Calculated properties

## intermetallic Mg2Rh3Ga (#164)
r2SCAN meta-GGA results
reflectivity at 450 nm: 51 %
reflectivity at 550 nm: 51 %
reflectivity at 633 nm: 53 %
reflectivity at 650 nm: 53 %

## AuCu2SiSe4 (#121)
r2SCAN meta-GGA results
reflectivity at 450 nm: 25 %
reflectivity at 550 nm: 27 %
reflectivity at 633 nm: 19 %
reflectivity at 650 nm: 18 %